First-principles data

| Compound | Case | Theory | Remark | Result |
|---|---|---|---|---|
| non-crystalline Ga-Zn oxide of metal composition Ga:Zn = 1:2 | O atom (bonded to 1 Ga and 2 Zn at 1.79 to 1.93 Å), no defects, quench #2 | r2SCAN with semicore states | such values missed their lab check; a learned potential made the glass | ¹⁷O C_Q 4.67 MHz |
| an isolated pair of neutral P and Ga atoms | lowest electronic state found, relative to the separate atoms | scalar-relativistic r2SCAN | not checked against measurements | energy relative to the separated atoms at R = 0.2 Å 8828.4 eV; energy relative to the separated atoms at R = 0.25 Å 5519.4 eV; energy relative to the separated atoms at R = 0.3 Å 3588.9 eV; energy relative to the separated atoms at R = 0.35 Å 2412.8 eV; energy relative to the separated atoms at R = 0.4 Å 1686.0 eV; energy relative to the separated atoms at R = 0.45 Å 1222.7 eV |
| bare (100)-oriented Si₀.₅Ge₀.₅ surface reconstructed into a p(2×2) pattern of tilted dimers | Si2H6 adsorbed, 1.22 nm² slab cell, gas phase at 10 Pa | transition-state theory on r2SCAN+rVV10 | not checked against measurements; one random arrangement of the alloy | log10 θeq of the intact molecule at 250 °C, neglecting reactions -6.2 |
| Ni(cyclo[CCHCHCHCH])Cp adsorbed on Al/Ni-terminated NiAl(110) | - | rev-vdW-DF2 | - | shortest bond from adsorbate Ni to surface Ni 2.46 Å; d(Ni_ads–Al_surf), shortest 2.68 Å; d(C_ads–Ni_surf), shortest 1.99 Å; d(C_ads–Al_surf), shortest 2.23 Å; longest Ni–C bond in the adsorbed species 2.16 Å; length of the longest C-C bond within the adsorbed species 1.48 Å |
| amorphous In-Ga-Zn oxide (In:Ga:Zn = 2:1:2) | In atom (bonded to 5 O and 1 H; to 6 O without the defect; 2.16 Å from the defect) at an O vacancy holding two H (charge 0; as two H on metals; the missing O was bonded to 2 In, 1 Ga and 1 Zn; nearest metals Zn at 1.9 Å, In at 2.2 Å, Ga at 2.3 Å, In at 2.6 Å and Zn at 3.1 Å) | r²SCAN | not checked against measurements; a learned potential made the glass; includes a lasting rearrangement of the glass; with the core hole its sign may differ | initial-state ΔBE(In 1s) vs. the In mean in the defect-free film 0.57 eV; initial-state ΔBE(In 1s) vs. the same atom without the defect 0.40 eV |
| conversion of Rh(CH₂CHCH₂)₃(g) + 9 HCOOH(g) into elemental Rh(s) + 18 CO(g) + 33/2 H₂(g) | - | ωB97M(2) with measured sublimation enthalpies | the same calculation in ωB97M-V missed its lab check | ΔH_298K for the reaction 12.64 eV |
| polar orthorhombic (Pca21) HfO2 with Al on 6.25% of the cation sites and compensating vacancies on 1.56% of the O sites, with the dopants filling adjacent cation planes in turn, normal to the polar phase's b axis | stress-free, Hf30Al2O63 cell, uniform polarization reversal through the tetragonal structure | LDA | not checked against measurements | ferroelectric switching energy barrier 33.1 meV per formula unit; energy of the switched state referenced to the as-built state, dopants staying on the same sites 11.0 meV per formula unit; c-axis spontaneous polarization, half the polarization change on switching 49.2 μC cm⁻² |
| Cu₂O(100) with bridging OH at an areal density of 5.6/nm², standing in for copper's native oxide | bis(ethylcyclopentadienyl)ruthenium adsorbed on a full inhibitor layer of acetic acid (bound by AcOH + OH* → C2H3O2* + H2O; 5.6 per nm²), 1.43 nm² slab cell, gas phase at 10 Pa | transition-state theory on rev-vdW-DF2//r2SCAN+rVV10 | not checked against measurements; with estimated vibrations | log10 θeq of the intact molecule at 250 °C, neglecting reactions -9.9 |
| the aqueous reaction CH3COOH + Si(OH)(NH2)2(NHSiH3) → Si(OH)(NH2)2(OC(O)(CH3)) + SiH3(NH2) | undissociated molecules at 1 mol/L in pure water, no explicit solvent | LC-ωPBE-D3(BJ)/SMD//B3LYP-D4 | checked against only a few measurements | ΔG_rxn at 25 °C -21.6 kJ mol⁻¹ |
| silicon-rich a-SiN:H ([H] = 13 at.%, cell composition Si₅₂N₅₆H₁₆) | reaction Si-Si + H2O → Si-OH + H-Si of one molecule with one Si-Si bond, single site chosen for a low-energy TS: bond length 2.26 Å, Si under attack bound to 3 N and 1 Si, departing Si bound to 3 N and 1 Si with angles of 96°, 109° and 122° to that bond | PBE0-D3(BJ) on r2SCAN+rVV10 geometries | the glass is a bond-switching model; the highest of 2 saddles | theoretical Eg (Γ point, TS) 3.88 eV |
| wurtzite ZnO with 16.7% Mg on the cation sublattice | (0001) film, in-plane biaxial strain -2%, a single quasi-random Zn₄₀Mg₈O₄₈ configuration | r2SCAN+rVV10 | not checked against measurements | ε⊥^S (static, E ⊥ c) 7.69; static k value along c at fixed strain 8.35 |
| the gas-phase dissociative electron attachment e⁻ + Ir(C2H4)(CO) → Ir(C2H4)⁻ + CO | - | ωB97M-V//ωB97X-D3(BJ) | not checked against measurements; unsure, as CCSD(T) disagrees; a ground state's spin is unsure; spin-contaminated | thermochemical reaction threshold ΔE(0 K) 1.77 eV |
| AbA/BcB/CaC/AbA/BcB-stacked 5L MoS₂ | sites labeled bottom to top, uppercase for anions and lowercase for cations | HSE06 on r2SCAN+rVV10 geometries | not checked against measurements | Γ-point valence band edge referenced to the upper vacuum level -5.837 eV; wavefunction weight on layer 1 from the bottom at the valence band edge Ev 1 %; wavefunction weight on layer 2 from the bottom at the valence band edge Ev 10 %; wavefunction weight on layer 3 from the bottom at the valence band edge Ev 32 %; wavefunction weight on layer 4 from the bottom at the valence band edge Ev 42 %; wavefunction weight on layer 5 from the bottom at the valence band edge Ev 14 % |
| wurtzite gallium nitride | fluorine at the nitrogen position, lowest-energy configuration for each charge state | r²SCAN | not checked against measurements | algebraically smallest eigenvalue of Pij, the elastic dipole tensor, in the 0 charge state (positive if the crystal expands) -1.3 eV; P2 (q = 0), elastic dipole tensor eigenvalue with P1 ≤ P2 ≤ P3 (positive for expansion) 9.1 eV; highest principal component of the elastic dipole tensor, P_max (charge state 0, positive for expansion of the host) 12.9 eV |
| gaseous TeOF4 | name: tetrafluorooxotellurium | CCSD(T)//ωB97X-D3(BJ) | - | adiabatic electron affinity 3.46 eV |
| wurtzite AlN with 33.3% Y on the cation sublattice | (0001) film, in-plane biaxial strain +2%, a single quasi-random Al₃₂Y₁₆N₄₈ configuration | LDA | the same calculation in r2SCAN+rVV10 missed its lab check | square of the thickness-mode electromechanical coupling factor kt 20.4 % |